Calculated properties

Zn5Ni5Y2 (Pmmm, No. 47) by r2SCAN meta-GGA → states at the Fermi level per eV per atom of its element (Y 4d) 0.77, states at the Fermi level per eV per atom of its element (Ni 3d) 0.49, states at the Fermi level per eV per atom of its element (Zn 3d) 0.015
AgBaTe2S4 (I-42m, No. 121) by r²SCAN+rVV10 → states at the Fermi level per eV per atom of its element (Ag 4d) 0.059, states at the Fermi level per eV per atom of its element (Ba 5d) 0.020, states at the Fermi level per eV per atom of its element (Te 5s) 0.024, states at the Fermi level per eV per atom of its element (Te 5p) 0.60, states at the Fermi level per eV per atom of its element (S 3p) 0.18
Ga3AuAg4 (I4/mmm, No. 139) by r2SCAN meta-GGA → states at the Fermi level per eV per atom of its element (Ag 4d) 0.059, states at the Fermi level per eV per atom of its element (Au 5d) 0.091, states at the Fermi level per eV per atom of its element (Ga 4s) 0.15, states at the Fermi level per eV per atom of its element (Ga 4p) 0.39
Fe4TiY (F-43m, No. 216) by r2SCAN meta-GGA → states at the Fermi level per eV per atom of its element (Y 4d) 0.22, states at the Fermi level per eV per atom of its element (Ti 3d) 0.26, states at the Fermi level per eV per atom of its element (Fe 3d) 0.31
V3Se4 (P63/m, No. 176) by r2SCAN meta-GGA → states at the Fermi level per eV per atom of its element (V 3d) 0.42, states at the Fermi level per eV per atom of its element (Se 4p) 0.083
Y2ScAl3 (P4/mmm) by r2SCAN meta-GGA → states at the Fermi level per eV per atom of its element (Y 4d) 0.47, states at the Fermi level per eV per atom of its element (Sc 3d) 0.65, states at the Fermi level per eV per atom of its element (Al 3p) 0.15
Al7Mg2La3 (R-3m, No. 166) by r2SCAN meta-GGA → states at the Fermi level per eV per atom of its element (La 5d) 0.58, states at the Fermi level per eV per atom of its element (La 4f) 0.097, states at the Fermi level per eV per atom of its element (Al 3p) 0.22
GaAuCaSr (Amm2, No. 38) by r2SCAN meta-GGA → states at the Fermi level per eV per atom of its element (Sr 4d) 0.76, states at the Fermi level per eV per atom of its element (Ca 3d) 0.63, states at the Fermi level per eV per atom of its element (Au 5d) 0.087, states at the Fermi level per eV per atom of its element (Ga 4s) 0.028, states at the Fermi level per eV per atom of its element (Ga 4p) 1.11
Ga3Pd4Sc (R-3m, No. 166) by r2SCAN meta-GGA → states at the Fermi level per eV per atom of its element (Sc 3d) 0.58, states at the Fermi level per eV per atom of its element (Pd 4d) 0.22, states at the Fermi level per eV per atom of its element (Ga 4s) 0.083, states at the Fermi level per eV per atom of its element (Ga 4p) 0.34
ZrAl2Si (I-4m2) by r2SCAN meta-GGA → states at the Fermi level per eV per atom of its element (Zr 4d) 0.46, states at the Fermi level per eV per atom of its element (Al 3p) 0.086, states at the Fermi level per eV per atom of its element (Si 3p) 0.043
PdNi3Hf4 (Pmm2, No. 25) by r2SCAN meta-GGA → states at the Fermi level per eV per atom of its element (Hf 5d) 0.72, states at the Fermi level per eV per atom of its element (Ni 3d) 0.23, states at the Fermi level per eV per atom of its element (Pd 4d) 0.099
Ga6CuPd5 (Cmmm, No. 65) by r2SCAN meta-GGA → states at the Fermi level per eV per atom of its element (Pd 4d) 0.19, states at the Fermi level per eV per atom of its element (Cu 3d) 0.072, states at the Fermi level per eV per atom of its element (Ga 4s) 0.075, states at the Fermi level per eV per atom of its element (Ga 4p) 0.24
InSc2 (P-62m, No. 189) by r2SCAN meta-GGA → states at the Fermi level per eV per atom of its element (Sc 3d) 0.84, states at the Fermi level per eV per atom of its element (In 5s) 0.012, states at the Fermi level per eV per atom of its element (In 5p) 0.18
Mn8KO16 (P-1, No. 2) by r²SCAN+U → states at the Fermi level per eV per atom of its element (Mn 3d) 0.35, states at the Fermi level per eV per atom of its element (O 2p) 0.10
In5ScLa6 (P2/m, No. 10) by r2SCAN meta-GGA → states at the Fermi level per eV per atom of its element (La 5d) 0.85, states at the Fermi level per eV per atom of its element (La 4f) 0.10, states at the Fermi level per eV per atom of its element (Sc 3d) 1.27, states at the Fermi level per eV per atom of its element (In 5s) 0.041, states at the Fermi level per eV per atom of its element (In 5p) 0.37
AuAs3Te4 (I4/mmm, No. 139) by r²SCAN+rVV10 → states at the Fermi level per eV per atom of its element (Au 5d) 0.18, states at the Fermi level per eV per atom of its element (As 4s) 0.031, states at the Fermi level per eV per atom of its element (As 4p) 0.47, states at the Fermi level per eV per atom of its element (Te 5s) 0.038, states at the Fermi level per eV per atom of its element (Te 5p) 0.35
Y3ZrBi5 (P63/mcm) by r²SCAN+rVV10 → states at the Fermi level per eV per atom of its element (Y 4d) 0.33, states at the Fermi level per eV per atom of its element (Zr 4d) 0.50, states at the Fermi level per eV per atom of its element (Bi 6s) 0.010, states at the Fermi level per eV per atom of its element (Bi 6p) 0.35
Pd7MgSb2 (I4/mmm, No. 139) by r2SCAN meta-GGA → states at the Fermi level per eV per atom of its element (Pd 4d) 0.17, states at the Fermi level per eV per atom of its element (Sb 5s) 0.049, states at the Fermi level per eV per atom of its element (Sb 5p) 0.39
FeCo3B4 (Pm) by r2SCAN meta-GGA → states at the Fermi level per eV per atom of its element (Fe 3d) 0.58, states at the Fermi level per eV per atom of its element (Co 3d) 0.45, states at the Fermi level per eV per atom of its element (B 2p) 0.052
La5Ge2Bi2 (Cmce, No. 64) by r²SCAN+rVV10 → states at the Fermi level per eV per atom of its element (La 5d) 1.11, states at the Fermi level per eV per atom of its element (La 4f) 0.073, states at the Fermi level per eV per atom of its element (Ge 4s) 0.004, states at the Fermi level per eV per atom of its element (Ge 4p) 0.080, states at the Fermi level per eV per atom of its element (Bi 6s) 0.007, states at the Fermi level per eV per atom of its element (Bi 6p) 0.083
Ti5HfN5 (C2/m, No. 12) by r2SCAN meta-GGA → states at the Fermi level per eV per atom of its element (Hf 5d) 0.19, states at the Fermi level per eV per atom of its element (Ti 3d) 0.94, states at the Fermi level per eV per atom of its element (N 2p) 0.086
In2ZnHf6 (P-62m, No. 189) by r2SCAN meta-GGA → states at the Fermi level per eV per atom of its element (Hf 5d) 0.95, states at the Fermi level per eV per atom of its element (Zn 3d) 0.045, states at the Fermi level per eV per atom of its element (In 5s) 0.024, states at the Fermi level per eV per atom of its element (In 5p) 0.19
Cr5MoW4 (P4/mmm, No. 123) by r2SCAN meta-GGA → states at the Fermi level per eV per atom of its element (W 5d) 0.19, states at the Fermi level per eV per atom of its element (Mo 4d) 0.24, states at the Fermi level per eV per atom of its element (Cr 3d) 0.58
PdSr3As4 (Immm, No. 71) by r²SCAN+rVV10 → states at the Fermi level per eV per atom of its element (Sr 4d) 0.090, states at the Fermi level per eV per atom of its element (Pd 4d) 0.24, states at the Fermi level per eV per atom of its element (As 4s) 0.020, states at the Fermi level per eV per atom of its element (As 4p) 0.22